{"compound": "Si(100)-(2×1), with one H on each dimer atom", "system": "band of the antisymmetric C-H stretch of CH3 bonded to Si (6 modes per cell) at the reacting site after the step Si-H* + SiMe3(NMe2) → Si-SiMe3* + HNMe2, 1.2 nm² cell", "method": "PBEsol", "remark": "not checked against measurements; the product may have lower forms", "infrared intensity (per cell, field normal to the surface) [km/mol]": 8.8}
{"compound": "Hf0.5Zr0.5O2 + 12.5 at.% Yb (cation basis), orthorhombic Pbca, antipolar, with 3.12% of O sites empty to balance the dopant charge", "system": "fully relaxed Hf14Zr14Yb4O62 supercell, one special quasi-random structure", "method": "r²SCAN+rVV10", "remark": "not checked against measurements", "shortest edge of the pseudocubic cell [Å]": 5.052, "middle edge of the pseudocubic cell [Å]": 5.116, "longest edge of the pseudocubic cell [Å]": 5.249}